DFT results

When La substituting for Ta in D022 TaAl3 [I4/mmm] (1 in 9) is calculated with WC (remark: doubtful: it includes the strain energy of another functional's geometry), the ΔE_sub is 1.77 eV.
When As substituting for Se (As_{Se}) (site 1 of 2) in triclinic Pb₃SSe₂ [P1̄] (1 out of 8) is calculated with SG4 (remark: doubtful), the ΔE_sub is 1.41 eV.
We ran r2SCAN+SOC on Ca substituting for K in KNbO3 [Amm2] (1 in 6) and found that its ΔE_sub is -1.83 eV.
We ran r²SCAN on P substituting for Se (P_{Se}) in tetragonal Ba₄SbSe₂Br [I4/mmm] (1 out of 8) and found that its ΔE_sub is 2.97 eV.
We ran r²SCAN on As substituting for Se (As_{Se}) in a sheet of TiSe₂ (1 out of 24) and found that its ΔE_sub is 1.76 eV.
When As substituting for S (As_{S}) (site 2 of 2) in monoclinic ordered CuBS₁.₅Se₀.₅ [C2] (1 out of 12) is calculated with r²SCAN, the ΔE_sub is 1.61 eV.
When Sb substituting for Se (Sb_{Se}) in monoclinic Ni₃Se₄O₁₀Cl₂ [C2/m] (1 out of 8) is calculated with r2SCAN+rVV10 (remark: not the ground state; doubtful: it includes the strain energy of another functional's geometry), the ΔE_sub is -0.26 eV.
When Zn substituting for Al (Zn_{Al}) in tetragonal AlIn₂Zr₃ [P4/mmm] (1 out of 4) is calculated with LDA (remark: doubtful: it includes the strain energy of another functional's geometry), the ΔE_sub is 0.43 eV.
When Ag substituting for Hg (Ag_{Hg}) in monoclinic HgMg₂Se₃ [Cc] (1 out of 6) is calculated with optB86b-vdW (remark: doubtful: it includes the strain energy of another functional's geometry), the ΔE_sub is 1.08 eV.
When Cu substituting for Mn (Cu_{Mn}) (site 1 of 2) in monoclinic Mn₂ScYCSi₂ [Cm] (1 out of 8) is calculated with vdW-DF (remark: doubtful: it includes the strain energy of another functional's geometry), the ΔE_sub is 1.01 eV.
When Sr substituting for Y (Sr_{Y}) in CsCl-type AlY (1 out of 16) is calculated with PBEsol, the ΔE_sub is 1.06 eV.
We ran PBEsol on Sn substituting for vanadium (Sn_{V}) in hexagonal V₂NAs [P6₃/mmc] (1 out of 16) and found that its ΔE_sub is 5.48 eV.
We ran PET-MAD-S 1.6 (machine-learned potential) on K substituting for Ba (K_{Ba}) in orthorhombic SnHgBaS₄ [Ama2] (1 out of 4) and found that its ΔE_sub is 3.42 eV.
When O substituting for C (O_{C}) (site 2 of 2) in monoclinic Zr₈C₃N₂ [C2/m] (1 out of 6) is calculated with MACE-MPA-0 (machine-learned potential), the ΔE_sub is -3.02 eV.
When In substituting for Cd (site 1 of 5) in Cd5HgS3Se3 [Cm] (1 in 15) is calculated with r²SCAN, the ΔE_sub is 0.73 eV.
We ran rev-vdW-DF2 on Ti substituting for Zr (Ti_{Zr}) in orthorhombic SnZrSe₄ [Pmn2₁] (1 out of 4) (remark: doubtful: it includes the strain energy of another functional's geometry) and found that its ΔE_sub is 0.76 eV.